First-principles data

According to r2SCAN, PdAuNiSn₂(11-20) (P3m1) (4.4 Å film) has a work function Φ of 4.7 eV. According to HSE03, tetragonal U₃Si(101) (7.3 Å film) has a work function Φ of 3.4 eV. According to rMS-RPBEl, CaPdAgSi₂(100) (I-4m2) (10.5 Å film) has a work function Φ of 3.9 eV. According to r2SCAN-L, a nanosheet of TaMo₃Se₈ (Pm) (1 layer) has a work function Φ of 5.3 eV. At the LDA level, the (11-20) surface of Pt2Cu3Al2 (R3m) (5.5 Å film) shows a work function Φ of 4.6 eV. At the HSE06 level, Mg₂AuAg(110) (Fm-3m) (4.6 Å film) shows a work function Φ of 3.8 eV. According to PBEsol, WPt₂Cu(110) (P4/mmm) (3.9 Å film) has a work function Φ of 5.1 eV. According to HSE06, La₃Ni₃Ge₂(001) (Cmcm) (7.9 Å film) has a work function Φ of 3.2 eV. According to TM, BaCuSi(11-20) (P-6m2) (10.3 Å film) has a work function Φ of 2.8 eV. According to r2SCAN, CaCoNiSi₂(100) (I-4m2) (3.9 Å film) has a work function Φ of 3.9 eV. At the HSE06 level, a thin (10-10)-oriented layer of ScPtSn (about 8 Å thick, with Pd for the outermost Pt) shows a work function Φ of 4.6 eV. At the r2SCAN level, FeZn₂(001) (I4₁/amd) (5.4 Å film) (remark: doubtful: the run may have ended in a false, metastable or unconverged electronic or spin state) shows a work function Φ of 4.5 eV. At the r2SCAN level, Nb₂CSb(11-20) (R-3m) (8.2 Å film) shows a work function Φ of 4.1 eV. According to HSE06, a thin (110)-oriented layer of PdSn (about 10 Å thick, with Si for the outermost Sn) has a work function Φ of 4.5 eV. At the PBEsol level, YbHgSn(11-20) (P6₃mc) (4.8 Å film) (remark: doubtful: the cells may differ in a second way, such as a distortion that only some of them made, so their differences needn't come from the stated change) shows a work function Φ of 4.1 eV. According to r2SCAN, Ta₂CN(11-20) (P3m1) (8.1 Å film) has a work function Φ of 4.2 eV. At the HSEsol level, Cu3Au-type PtNi₃(111) (8.3 Å film) (remark: doubtful) shows a work function Φ of 4.6 eV. At the rev-vdW-DF2 level, LaNiAu₂(110) (Cmcm) (11.5 Å film) shows a work function Φ of 4.6 eV. According to TASK, Au₅Ag₄In₂(100) (Pbam) (10.5 Å film) has a work function Φ of 4.2 eV. At the HSE06 level, a thin (100)-oriented layer of Ta₄Rh₅ (about 8 Å thick ({110} on the underlying cubic axes), with Ru for the outermost Rh) shows a work function Φ of 3.7 eV. At the PBEsol level, WAg(001) (Cmme) (9.3 Å film) shows a work function Φ of 4.7 eV. At the SCAN+rVV10 level, As substituting for Se (site 4 of 4) in a sheet of ZrSn2S2Se4 (1 in 12) (remark: doubtful) shows a work function Φ of 6.3 eV. At the HSE06 level, the (001) surface of HfPd8Al2 (Immm) (18.2 Å film) shows a work function Φ of 4.7 eV. At the r2SCAN+SOC level, ZrPdSb(001) (Pnma) (4.0 Å film) shows a work function Φ of 3.9 eV. According to r2SCAN+SOC, ZrMo₃C₂N₂(010) (C2/m) (5.9 Å film) has a work function Φ of 3.5 eV. According to rev-vdW-DF2, a nanosheet of Hf₂ZrTaSe₈ (Pm) (1 layer) (remark: doubtful) has a work function Φ of 5.2 eV. According to r2SCAN, the (110) surface of Mg5Pd4In4 (I4/m) (8.6 Å film) has a work function Φ of 4.0 eV. At the MVS level, HfAuN(100) (Pmmn) (9.2 Å film) shows a work function Φ of 3.6 eV. According to WC, a thin (110)-oriented layer of TiRu₂Ge (about 8 Å thick, with Si for the outermost Ge) has a work function Φ of 4.3 eV. According to r2SCAN, Ti₂Co₂NiSi₄(11-20) (P-3m1) (3.8 Å film) has a work function Φ of 4.2 eV. According to PBEsol, Rh₂CuAl₈(010) (C2/m) (13.6 Å film) has a work function Φ of 4.4 eV. At the r2SCAN level, VWMo₂Si₈(010) (Cmm2) (7.8 Å film) shows a work function Φ of 4.5 eV.